TASK run on RhTeBr (C2/m), sheet, 1 layer finished: electron effective mass m* = 0.43 m_e
PBEsol run on ThPbI2Br4 (Cc) (remark: doubtful) finished: electron effective mass m* = 0.89 m_e
PBEsol+D3(BJ) run on BaBi2O4 (R-3m) finished: electron effective mass m* = 2.07 m_e
PBEsol run on Cs3K2LiBi2 (R-3m) finished: electron effective mass m* = 0.12 m_e
rVV10 run on CdI2-type calcium iodide (P-3m1) finished: electron effective mass m* = 0.70 m_e
r²SCAN run on Ga4Si2SeS (I-4) (remark: doubtful: two programs disagree under PBEsol) finished: electron effective mass m* = 0.27 m_e
r²SCAN run on Sr2InGa3S8 (P222) finished: electron effective mass m* = 0.59 m_e
r²SCAN+D3(BJ) run on CdSn2I6 (C2/m) finished: electron effective mass m* = 0.41 m_e